* Zn4SSe2Te [Amm2]: Stillinger-Weber (force field) G_VRH 34.15 GPa, VRH-averaged elastic modulus E 89.63 GPa, Poisson's ratio (Hill) 0.312, polycrystalline longitudinal sound velocity 4.955 km/s, S-wave velocity of the polycrystalline material 2.589 km/s, elastic-constant Debye temperature TD 300.7 K
* Ge5Si3 [P3m1], at p = 0.5 GPa: TPSS average volume per atom 22 Å³/atom
* rhenium ditelluride (ReTe2) [P-3m1]: SCAN (remark: doubtful: it includes the strain energy of another functional's geometry) relative energy vs. the 2H polytype 106.2 meV/atom
* MnAu [Pm-3m], -0.5% strain applied along the [001] axis: DFT-r2SCAN average DOS within approximately ±0.4 eV of the Fermi level 0.375 states/eV per atom, largest local spin magnetic moment μ_spin 4.158 μ_B [expt.: unstrained MnAu (phase not stated): ordered moment = 4.6 μB (for Mn, neutron diffraction)]